Computed values

Compound, Symmetry, Case, Theory, Average DOS within approximately ±0.2 eV of the Fermi level [states/eV per atom], Spin polarisation near the Fermi level [%], Highest spin magnetic moment among all atomic sites [μB], E(ε) − E(0) [meV atom⁻¹], avg. in-plane stress (+ = tension) [GPa]
rhombohedral RuCo3GeSi3, "R3, #146", -0.75% biaxial strain in the (0001) plane, PBEsol, 0.583, -39.79, 0.273, 1.496, -2.886